crystal, case, functional, remark, result
H_i near the a-HfO2/a-InGaZn4O7 interface, "on the a-InGaZn4O7 side, 6.4 Å from interface 2, bonds: 1 O at charge +1, 1 Ga at charge -1", HISS, one site in one model; one charge is only metastable; the same calculation in HSE06 missed its lab check, +1/0 CTL referenced to the VBM of amorphous InGaZn4O7 6.15 eV
O vacancy with 2 added H atoms near the amorphous Al2O3/amorphous InGaZn4O7 interface, "in the amorphous Al2O3, 0.7 Å away from interface 1", TASK, one site in one model; one charge is only metastable; the passivant doesn't stay bonded at the defect; includes a wider rearrangement of the stack; the same calculation in HSE06 missed its lab check, +4/+3 CTL referenced to the VBM of amorphous InGaZn4O7 3.28 eV; +3/+2 CTL referenced to the VBM of amorphous InGaZn4O7 -0.02 eV